First-principles data

bare Co(0001), surface Co atom (bonded to 9 Co, and to 2 C of the adsorbate; 0.1 Å above the adsorbate-free surface's top heavy atom; one of 2 alike) beside reacted PhSH (split into C6H5S (on Co) and H (on Co)), coverage 1.19 per nm² / r2SCAN on r2SCAN+rVV10 geometries (remark: other products may be lower) / Bader atomic charge q(Co) in the electronic ground state: 0.13 e / Q_Bader of Co (final state, incl. core-hole charge): 0.02 e / ground-state μ_spin(Co): 1.64 Bohr magnetons / Co local spin moment in the core-ionized state: 0.35 Bohr magnetons
uncovered (111) face of CoSi2 with a terminal silicon–cobalt–silicon trilayer, surface Co atom (bonded to 7 Si, and to Cl of the adsorbate; 0.5 Å below the adsorbate-free surface's top heavy atom) beside reacted Si2Cl6 (split into Cl5Si2 (on Co) and Cl (on Co and Si)), coverage 0.91 per nm² / r2SCAN on r2SCAN+rVV10 geometries (remark: other products may be lower) / Bader atomic charge q(Co) in the electronic ground state: -0.77 e / Q_Bader of Co (final state, incl. core-hole charge): -0.53 e